First-principles data

formula; symmetry; method; volumetric mass density [g/cc]; ΔE vs. competing phases [meV per atom]; cohesive energy E_c [eV/atom]
Pt4LiCs7Br8Cl16; Cmm2, no. 35; r²SCAN; 4.21; 21; 3.06